Simulation summary

crystal & symmetry & functional & result \\
\hline
intermetallic VAuGa & C2/m, No. 12 & r2SCAN meta-GGA & density of states at the Fermi level with spin-orbit coupling 0.32 per eV per atom \\
sodium radium antimonide Na$_{4}$Ra$_{3}$Sb$_{4}$ & Immm, No. 71 & r2SCAN+rVV10 & density of states at the Fermi level with spin-orbit coupling 0.018 per eV per atom \\
Ba4Ga3Sn & Pmm2 & r2SCAN meta-GGA & density of states at the Fermi level with spin-orbit coupling 0.62 per eV per atom \\
intermetallic Ba$_{2}$CaPt$_{9}$ & R$\bar{3}$m, No. 166 & r2SCAN meta-GGA & density of states at the Fermi level with spin-orbit coupling 0.62 per eV per atom \\
Sc3Pd4Sn4 & Immm & r2SCAN meta-GGA & density of states at the Fermi level with spin-orbit coupling 0.66 per eV per atom \\
intermetallic CaY$_{3}$Pt$_{4}$ & Pm, No. 6 & r2SCAN meta-GGA & density of states at the Fermi level with spin-orbit coupling 0.52 per eV per atom; E$_{coh}$ with spin-orbit coupling 5.58 eV/atom \\
intermetallic Ta$_{8}$Co & I4/mmm, No. 139 & r2SCAN meta-GGA & density of states at the Fermi level with spin-orbit coupling 0.89 per eV per atom; E$_{coh}$ with spin-orbit coupling 7.21 eV/atom \\
lanthanum vanadium iridium silicide La$_{2}$VIr$_{4}$Si$_{3}$ & P$\bar{4}$m2, No. 115 & r2SCAN meta-GGA & density of states at the Fermi level with spin-orbit coupling 0.49 per eV per atom; E$_{coh}$ with spin-orbit coupling 6.20 eV/atom \\
hafnium iron germanide Hf$_{6}$FeGe$_{2}$ & P$\bar{6}$2m, No. 189 & r2SCAN meta-GGA & density of states at the Fermi level with spin-orbit coupling 0.77 per eV per atom \\
strontium ruthenium osmium phosphide SrRuOsP$_{2}$ & I$\bar{4}$m2, No. 119 & r2SCAN meta-GGA & density of states at the Fermi level with spin-orbit coupling 0.35 per eV per atom \\
intermetallic Sc$_{3}$Ir$_{4}$Al & Pmmm, No. 47 & r2SCAN meta-GGA & density of states at the Fermi level with spin-orbit coupling 0.10 per eV per atom; E$_{coh}$ with spin-orbit coupling 6.21 eV/atom \\
scandium ruthenium tin carbide Sc$_{2}$RuSnC & P4/mmm, No. 123 & r2SCAN meta-GGA & density of states at the Fermi level with spin-orbit coupling 0.51 per eV per atom \\